Calculated properties

Calculations on the (100) facet of AgAlRuTi [I-4m2] (5.6-Å-thick slab) with DFT-PBEsol yield an E_vac − EF of 4.45 eV.
Calculations on an atomically thin sheet of HfPtSe3Te [Cm] (thickness 1 layer) with rVV10 yield an energy of cleavage of 0.48 J m⁻².
Calculations on a P substitutional on S (P_S) (next to 2 Ca and 4 Sn) in CaS4Sn3 [Cmmm] (site fraction 1/16) with DFT-r2SCAN (remark: doubtful: the cells may differ in a second way, such as a distortion that only some of them made, so their differences needn't come from the stated change) yield a length of lattice vector a of 8.330 Å and a relative change in mean atomic volume of 0.359 %.
Calculations on Nb substituting for Mo (site 2 of 4) in Ta2Mo3 [P4/mmm] (16.7% Nb) with rMS-RPBEl yield a N(E) within ~0.4 eV of EF of 0.748 states/eV per atom.